{"compound": "Sc3BO6", "space_group": "Cmc21", "method": "r2SCAN", "elastic constant C11 [GPa]": 360, "elastic constant C12 [GPa]": 74.3, "elastic constant C13 [GPa]": 118, "elastic constant C22 [GPa]": 270, "elastic constant C23 [GPa]": 96.7, "elastic constant C33 [GPa]": 404}
{"compound": "LaMgPd4Zn2", "space_group": "R-3m", "method": "r2SCAN", "CIELAB lightness L*": 82, "CIELAB a* (+ red, − green)": 4, "CIELAB b* (+ yellow, − blue)": 11, "CIELAB chroma": 11}
{"compound": "Ba2MgZn5", "space_group": "P1", "method": "r2SCAN", "400–700 nm absorption cross section per volume of a sphere in water in the small-particle limit [μm²/μm³]": 19, "700–1350 nm absorption cross section per volume of a sphere in water in the small-particle limit [μm²/μm³]": 5.0}
{"compound": "Zr3Fe8Sn", "space_group": "R3m", "method": "r2SCAN", "net magnetization [Bohr magnetons per atom]": 1.3}
{"compound": "La5YCu6", "space_group": "Immm", "method": "r2SCAN", "atomic volume [Å³ per atom]": 24}
{"compound": "SnGe4Se5", "space_group": "C2/m", "method": "r2SCAN", "incompressibility [GPa]": 56}
{"compound": "LaMg2In", "space_group": "P4/mmm", "method": "r2SCAN", "ε2 at 0.5 eV excluding the intraband (Drude) term": 61, "ε2 at 0.75 eV excluding the intraband (Drude) term": 36, "ε2 at 1 eV excluding the intraband (Drude) term": 26, "ε2 at 1.25 eV excluding the intraband (Drude) term": 21, "ε2 at 1.5 eV excluding the intraband (Drude) term": 22, "ε2 at 2 eV excluding the intraband (Drude) term": 20}
{"compound": "Bi4SiTe7", "space_group": "P-3m1", "method": "r2SCAN+rVV10", "electron effective mass m* [m_0]": 0.35}
{"compound": "Ti4Sb2P", "space_group": "Pbam", "system": "121Sb Mössbauer spectrum", "method": "r2SCAN", "Sb isomer shift δ (vs. InSb) [mm/s]": 1.47, "Sb quadrupole coupling constant [mm/s]": -3.79, "Vzz(Sb) [×10²¹ V/m²]": 8.64, "Sb-site field-gradient asymmetry parameter": 0.91}
{"compound": "Nb12MoAl3", "space_group": "Pmmm", "method": "r2SCAN", "Vzz(Mo) [×10²¹ V/m²]": 1.90, "Mo-site field-gradient asymmetry parameter": 0.90, "absolute value of the nuclear quadrupole coupling constant of molybdenum [MHz]": 1.01, "highest NQR transition frequency for Mo [MHz]": 0.271}
{"compound": "Na2PmYF8", "space_group": "I-4m2", "method": "HSE06", "remark": "4f levels left out", "calculated Eg^dir [eV]": 9.18}
{"compound": "Pd5Au2Zn2", "space_group": "C2/m", "method": "r2SCAN", "4d-projected electron count per Pd site in the occupied bands": 9.5, "centroid of the occupied Pd 4d PDOS (EF = 0) [eV]": -2.43, "5d-projected electron count per Au site in the occupied bands": 9.7, "centroid of the occupied Au 5d PDOS (EF = 0) [eV]": -4.43, "3d-projected electron count per Zn site in the occupied bands": 10, "centroid of the occupied Zn 3d PDOS (EF = 0) [eV]": -7.21}
{"compound": "HBr phase III", "space_group": "Cmc21", "method": "HSE06", "calculated energy gap [eV]": 5.9}
{"compound": "Zn2GeSiN4", "space_group": "I-4", "method": "GW (G0W0@r2SCAN)", "calculated Eg^dir [eV]": 4.28, "QP renormalization factor Z_VBM": 0.79, "Z_CBM": 0.82, "calculated Eg (with SOC) [eV]": 4.28, "calculated minimum vertical band gap in the presence of SOC [eV]": 4.28}
{"compound": "TlMn(SO4)2", "space_group": "P-1", "method": "HSE06", "calculated Eg^dir [eV]": 2.77, "calculated Eg (with SOC) [eV]": 2.77}
{"compound": "Ca6Pt5Au", "space_group": "Immm", "method": "r2SCAN", "Drude plasma frequency [eV]": 4.29, "√⟨v_F²⟩ [×10⁵ m/s]": 9.68, "λ × ρ0 [×10⁻¹⁶ Ω m²]": 26.9, "ħω_p,min [eV]": 4.23, "ωp,max [eV]": 4.32, "electrical resistivity times electron mean free path (ρ·λ) for transport along the best axis [×10⁻¹⁶ Ω m²]": 25.9}